Simulation summary

Calculations on rhombohedral Ba2TlNbO6 in #148 with PBEsol yield an E_form of -2.44 eV/atom.
Calculations on orthorhombic RhNi6Cu5 in #71 with SevenNet-l3i5 (machine-learned potential) yield an E_form of 0.03 eV/atom.